Computed values

crystal & symmetry & case & functional & remark & result \\
\hline
dimerized Si$_{0.5}$Ge$_{0.5}$(100)-(2×1) with all dimer atoms singly capped by chlorine & - & etch step (*Si)GeCl3 → *SiCl + GeCl2(g) (GeCl2 leaving; once the site has reacted with 2 HCl), 1.22 nm² cell, at the germanium atom that initially has bonds of 2.15, 2.15 and 2.15 Å to chlorine and 2.43 Å to silicon and loses the 2.15 and 2.43 Å bonds & HSE06-D3(BJ)//r2SCAN+rVV10 with a ωB97M-V cluster correction & r2SCAN+rVV10 missed its lab check on barriers; includes the strain of a crowded layer; one random arrangement of the alloy & E$_{a}$ 1.00 eV \\
m-HfO$_{2}$ & - & Ba–Ta complex (Ba$_\text{Hf}$–Ta$_\text{Hf}$), charge -2, spin 1/2, about C1 symmetry, nucleus: O with 3 Hf at 2.02 to 2.40 Å, 1 O at 2.32 Å and 1 Ta at 2.35 Å, 2.35 Å from the atom with the most spin & hybrid DFT (HSE06) & - & ¹⁷O hyperfine coupling (A$_{xx}$ + A$_{yy}$ + A$_{zz}$)/3 -0.34 MHz; ¹⁷O dipolar hyperfine coupling T (A∥ = a$_{iso}$ + 2T) -2.97 MHz; electric quadrupole interaction constant eQV_zz/h of O-17 1.77 MHz; asymmetry parameter η 0.78; net unpaired spin inside the atomic Voronoi polyhedron 0.032 electrons; p-orbital spin population in the atom's PAW sphere 0.003 electrons \\
α-cristobalite SiO2(101) with 4.9 single silanols per nm² & - & reaction O-SiH2(NHtBu)* + iPrOH → O-SiH2(OiPr)* + tBuNH2 (co-reactant's ligand exchange; following O-H* + SiH2(NHtBu)2 → O-SiH2(NHtBu)* + tBuNH2; the grafted Si is bonded to one O of the surface), 1.63 nm² cell & rev-vdW-DF2//r2SCAN+rVV10 & r2SCAN+rVV10 missed its lab check on barriers; a higher saddle may lie on the way; the by-product is still bonded & activation barrier for the reverse reaction, starting from the adsorbed products 0.11 eV \\
otherwise clean AlAs(110) & - & reaction PH2* → PH* + H* (decomposition of an adsorbed fragment; the group's H moves to a surface Al atom that is two bonds from its site, and its P atom bonds to a surface As atom that is three or more bonds from its site) at two bonded surface atoms (Al-PH2 and As-H), 1.36 nm² supercell & HSE06-D3(BJ)//r2SCAN+rVV10 & its k-points omit Γ, so the gap may be too wide & computed thin-slab E$_{g}$ including surface states prior to reaction 2.27 eV; pre-reaction HOMO level of the slab relative to E$_{vac}$ -6.09 eV; energy of the slab's lowest unoccupied state relative to the vacuum level before reaction -3.82 eV; computed energy gap of the thin slab including surface states with the products bound to the surface 2.16 eV \\
cubic ZrN & Fm$\bar{3}$m & O interstitial migration, O$_{2}$ pressure of 1 bar, dilute limit assumed, compound phases excluded & RPBE + harmonic transition-state theory on rescaled r2SCAN geometries and vibrations & not checked against measurements & common logarithm of the permeability coefficient in atoms per metre per second at 100 °C -9.4; common logarithm of the permeability coefficient in atoms per metre per second at 400 °C 2.9; common logarithm of the permeability coefficient in atoms per metre per second at 800 °C 8.6 \\
amorphous mixed oxide of indium, gallium and zinc in the atomic proportions 3:2:1 & - & O atom (bonded to 1 In and 2 Ga; 2.50 Å from the defect) at an O vacancy holding one H (charge +1; as H on metal; the missing O was bonded to 1 In, 1 Ga and 1 Zn; nearest metals Ga at 1.8 Å, Zn at 1.9 Å, In at 2.3 Å, Ga at 3.2 Å and Ga at 3.5 Å) & HSE06 on r2SCAN geometries & such values missed their lab check; a learned potential made the glass & C_Q(¹⁷O) 5.93 MHz \\
β-Si$_{3}$N$_{4}$(0001) at 6.0 Si-H/nm² plus 6.0 NH/nm² & - & etch step (*N)2(*NH)SiH + HF(g) → (*N)2(*NH)SiF + H2(g) (HF replacing H), 1.50 nm² surface cell & HSE06-D3(BJ)//r2SCAN+rVV10 with a CCSD(T) cluster correction & r2SCAN+rVV10 missed its lab check on barriers & activation barrier relative to the adsorbed reactants 1.85 eV; transition-state energy relative to the separated reactants 1.42 eV; E$_{a}$,rev (from adsorbed products) 3.02 eV \\
amorphous Ga-Zn oxide (Ga:Zn = 1:1) & - & Ga atom (bonded to 4 O; 3.55 Å from the defect) at interstitial H (charge -1; as H on metal; nearest metals Zn at 1.7 Å, Zn at 1.7 Å, Ga at 3.1 Å, Ga at 3.2 Å and Ga at 3.4 Å) & HSE06 on r2SCAN geometries & such values missed their lab check; a learned potential made the glass; usually not the lowest form at this charge; the sign means little, as η is near 1 & ⁷¹Ga C_Q -14.5 MHz \\